Task: estimate the rigid-ion Morse (force field) result for SnMg2GeO6 (C2/m) (remark: doubtful: the cell and its end members may not have kept one structure).
Answer: E_mix (ref. MgGeO3 and MgSnO3, both Cmcm) 9.105 meV atom⁻¹